Computed values

ilmenite LN (-1.5% biaxial strain parallel to (0001)) was studied in DFT-PBEsol, where its strain normal to the (0001) plane equals 0.555 %.